First-principles data

| crystal | case | method | remark | G(product complex) − G(separated reactants) at 25 °C [kJ mol⁻¹] |
|---|---|---|---|---|
| rupture of the Si–O bond of Si(NHSiH3)2(OH)-OSiH3 (a model cluster for silicon oxynitride) by a water molecule with the aid of H3PO4 in aqueous solution | explicit solvation by 3 further H2O, 1 mol dm⁻³ etchant, by an associative mechanism | ωB97M-V/SMD//B3LYP-D4 | this method missed its lab check | 38.3 |
| aqueous-phase scission of the indium–oxygen bond in In(OH)2(H2O)-OIn(OH)2(H2O) (a molecular model for In2O3) by the HF2⁻ ion | 3 additional explicit H₂O, etchant at 1 mol L⁻¹, path starting with binding of the new group at the metal center | ωB97M-V/C-PCM//B3LYP-D4 | this method missed its lab check; includes the metal's uptake of water; the metal may hold too few waters; forms with a further bridge, which can be much lower, were left out | -78.5 |